{"formula": "CoFe5", "sg": "Cmmm", "case": "fixed Fe5Ir cell", "xc": "DFT-r2SCAN", "average distance from each atom to its closest neighbor [Å]": 2.502, "avg. NN distance at the Co site (8 neighbors) [Å]": 2.506}
{"formula": "Al4PdPt", "sg": "P4/mmm", "xc": "WC", "remark": "doubtful", "average DOS within approximately ±0.4 eV of the Fermi level [states/eV per atom]": 0.341}
{"formula": "BaS2Sn", "sg": "P21/m", "xc": "DFT-r2SCAN", "lowest optical-branch frequency at the BZ center (negative for an imaginary mode) [cm⁻¹]": 34.02}
{"formula": "C6NbTa4Ti", "sg": "P3m1", "xc": "rMS-RPBEl", "average DOS within approximately ±0.4 eV of the Fermi level [states/eV per atom]": 0.308}
{"formula": "ordered Ni2Ge0.5Si0.5", "sg": "P4/mmm", "xc": "DFT-r2SCAN", "remark": "without LO-TO splitting", "highest phonon wavenumber at q = 0 (without LO–TO splitting) [cm⁻¹]": 422}
{"formula": "Al3BaSi", "sg": "I4mm", "xc": "DFT (LDA)", "average DOS within approximately ±0.4 eV of the Fermi level [states/eV per atom]": 0.386}
{"formula": "S4Se2Sn2Zr", "sg": "Cm", "xc": "DFT (LDA)", "calculated band gap [eV]": 0.34}
{"formula": "Ag2AuCl6Cs3", "sg": "C2/m", "xc": "DFT (LDA)", "electron effective mass m* [m_e]": 0.62}
{"formula": "TaW3", "sg": "Cmcm", "xc": "EAM (force field)", "remark": "without LO-TO splitting", "highest phonon wavenumber at q = 0 (without LO–TO splitting) [cm⁻¹]": 220}
{"formula": "AuPSr", "sg": "P-6m2", "xc": "DFT-r2SCAN", "elastic stiffness constant C13 [GPa]": 32.65, "elastic stiffness constant C33 [GPa]": 103.6, "elastic stiffness constant C44 [GPa]": 31.61, "νH": 0.268, "longitudinal sound speed in the polycrystalline material [km s⁻¹]": 4.067, "aggregate shear-wave velocity VS [km s⁻¹]": 2.291}
{"formula": "AsCa2ClMg2S2", "sg": "Imm2", "xc": "DFT-PBEsol", "remark": "doubtful", "electron effective mass m* [m_e]": 0.46}
{"formula": "Ir2MgMo", "sg": "P4/mmm", "xc": "PET-OMat-S (machine-learned potential)", "elastic stiffness constant C44 [GPa]": 133.9, "νH": 0.261, "longitudinal sound speed in the polycrystalline material [km s⁻¹]": 5.022, "aggregate shear-wave velocity VS [km s⁻¹]": 2.855, "θD from elastic constants [K]": 381.9}
{"formula": "Al4N3Sb", "sg": "Pm", "xc": "DFT-r2SCAN", "formation energy [eV/atom]": -0.83}
{"formula": "SrYZn", "sg": "P4/nmm", "xc": "DFT-PBEsol", "ρ_calc [g/cc]": 4.329, "average distance from each atom to its closest neighbor [Å]": 3.045, "lattice parameter a [Å]": 4.908, "c-axis lattice parameter [Å]": 7.705, "avg. NN distance at the Zn site (5 neighbors) [Å]": 3.010}
{"formula": "FeCo2PdN", "sg": "P4/mmm", "case": "+1.12% shear strain between [110] and [001]", "xc": "DFT-HSE06", "average DOS within approximately ±0.2 eV of the Fermi level [states/eV per atom]": 0.241, "spin polarization P close to the Fermi level [%]": -70.13, "largest local magnetic moment (spin contribution) [μB]": 3.296, "E_strain [meV atom⁻¹]": 0.330, "shear stress [GPa]": 0.780}
{"formula": "La6MnN2Zn", "sg": "I4/mmm", "case": "biaxial ε∥ = +2.4%, (110) plane", "xc": "TM", "average DOS within approximately ±0.2 eV of the Fermi level [states/eV per atom]": 0.937, "spin polarization P close to the Fermi level [%]": -3.63, "largest local magnetic moment (spin contribution) [μB]": 3.820}
{"formula": "Cd2IrSr", "sg": "Cm", "xc": "r²SCAN+rVV10", "calculated band gap [eV]": 0.00}
{"formula": "CsF6InZn", "sg": "P312", "xc": "DFT-PBEsol", "elastic stiffness constant C33 [GPa]": 34.10, "elastic stiffness constant C44 [GPa]": 10.67, "νH": 0.334, "longitudinal sound speed in the polycrystalline material [km s⁻¹]": 3.380, "aggregate shear-wave velocity VS [km s⁻¹]": 1.687, "θD from elastic constants [K]": 211.0}
{"formula": "B2AsSb", "sg": "P-4m2", "xc": "DFT-PBEsol", "remark": "without LO-TO splitting", "highest phonon wavenumber at q = 0 (without LO–TO splitting) [cm⁻¹]": 674}
{"formula": "Ag2Ti", "sg": "I4/mmm", "xc": "AM05", "remark": "doubtful: it includes the strain energy of another functional's geometry", "E − E(P4/nmm) [meV atom⁻¹]": 71.07}
{"formula": "ordered Sn0.5Ge0.5O2", "sg": "Pmmm", "case": "uniaxial strain ∥ [100]: +4.5%", "xc": "DFT-r2SCAN", "V/N [Å3/atom]": 10.9}
{"formula": "Ge3O4", "sg": "P21/c", "xc": "vdW-DF3-opt1", "V/N [Å3/atom]": 12.9}
{"formula": "AuNi4", "sg": "R-3m", "case": "at a pressure of 6 GPa", "xc": "EAM (force field)", "V/N [Å3/atom]": 11.9}
{"formula": "AuSbSr2", "sg": "Fm-3m", "xc": "PBEsol+D3", "calculated band gap [eV]": 0.44}